Simulation summary

| Compound | Space group | System | lab value | Functional | Remark | Result |
|---|---|---|---|---|---|---|
| YN(100)/Sc2O3(100) heterojunction | - | - | - | r2SCAN+rVV10 with HSE06 band edges | - | valence-band edge of the film above that of the substrate 2.61 eV; conduction-band edge of the film above that of the substrate -2.01 eV |
| 2D heterostructure MgAl2Se4/BiOBr | - | - | - | r2SCAN+rVV10 with HSE06 band edges | - | conduction-band edge of the top layer above that of the bottom layer 1.63 eV |
| Mg2TaN3 | Cmc21 | partner: Ag(001), face: (0 1 0) | - | r2SCAN meta-GGA | - | work of adhesion at the interface with Ag(001) calculated with the r2SCAN functional 1.25 J/m²; wetting ratio W_ad/2γ with Ag(001) (r²SCAN) 0.63; r2SCAN interface energy with Ag(001) 1.60 J/m² |
| interface of CdSe with ZnSe, (001) orientation, at the in-plane lattice constant of Zn0.375Cd0.25Mg0.375Se | - | - | the interface of CdSe with ZnSe: conduction band offset 826 meV (in size), valence band offset 0.23 eV (in size) | HSE06 + SOC | - | conduction-band edge of the second layer above that of the first layer 0.748 eV; valence-band edge of the first layer above that of the second layer -0.00319 eV; calculated E_g(first layer) 1.30 eV; calculated E_g(second layer) 2.04 eV |
| P4/nmm AcOCl(001) on Fd-3m Si(100) | - | - | - | r2SCAN+rVV10 with HSE06 band edges | - | valence-band edge of the film above that of the substrate -3.13 eV; conduction-band edge of the film above that of the substrate 1.45 eV |
| P-3m1 Sb2Te(0001) on P63/mmc WSe2(0001) | - | - | - | r2SCAN+rVV10 | - | minimum interfacial distance 3.58 Å; interface dipole potential step ΔV 0.137 eV |
| interface of La0.5Bi0.5LuO3 with SrZrO3, (001) orientation, at the in-plane lattice constant of La0.5Bi0.5LuO3 | - | - | - | a dielectric-dependent hybrid + SOC | this method failed a lab check: barrier for electrons | conduction-band edge of the second layer above that of the first layer 0.853 eV |
| Bi2Te2S(0001) grown on InN(0001)A | - | - | - | r2SCAN+rVV10 | - | work of separation (WoS) 0.832 J/m²; minimum interfacial distance 2.05 Å; interface dipole potential step ΔV 0.293 eV |
| BaAg2(011) grown on ZrTe3(001) | - | - | - | r2SCAN+rVV10 | - | work of separation (WoS) 1.19 J/m²; minimum interfacial distance 3.18 Å; contact potential difference Φ(film) − Φ(substrate) -2.66 eV |
| Im-3m Ta(110) on R-3c AlF3(01-12) | - | - | - | r2SCAN+rVV10 with HSE06 band edges | this method failed a lab check: a barrier's change between two metals on one substrate | n-type barrier height 3.19 eV; p-type barrier height 7.56 eV |
| interface of Si0.3125Ge0.5625Sn0.125 with Si0.4375Ge0.5625, (001) orientation, at the in-plane lattice constant of Si0.625Ge0.375 | - | - | - | HSE06 + SOC | - | conduction-band edge of the second layer above that of the first layer 0.0223 eV; valence-band edge of the first layer above that of the second layer 0.400 eV; calculated E_g(first layer) 0.493 eV; calculated E_g(second layer) 0.916 eV |
| interface of Ge with Si0.75Ge0.25, (001) orientation, at the in-plane lattice constant of Si0.5Ge0.5 | - | - | - | HSE06 + SOC | - | conduction-band edge of the second layer above that of the first layer -0.476 eV; valence-band edge of the first layer above that of the second layer 0.665 eV; calculated E_g(first layer) 0.681 eV; calculated E_g(second layer) 0.869 eV |
| MoSe2(0001)/LaOF(001) heterojunction | - | - | - | r2SCAN+rVV10 with HSE06 band edges | - | valence-band edge of the film above that of the substrate 1.59 eV; conduction-band edge of the film above that of the substrate -3.40 eV |
| Cmc21 Y3GaO6(110) on P42/mnm MgF2(101) | - | - | - | r2SCAN+rVV10 | - | work of separation (WoS) 0.729 J/m²; minimum interfacial distance 2.06 Å; interface dipole potential step ΔV -0.700 eV |
| Mg(0001) grown on B6O(0001) | - | - | - | r2SCAN+rVV10 | - | minimum interfacial distance 2.30 Å; interface dipole potential step ΔV -0.832 eV |
| Sc2C(0001)/SiO2(101) (I-42d) | - | - | - | r2SCAN+rVV10 with HSE06 band edges | this method failed a lab check: a barrier's change between two metals on one substrate | n-type barrier height 2.37 eV; p-type barrier height 5.46 eV |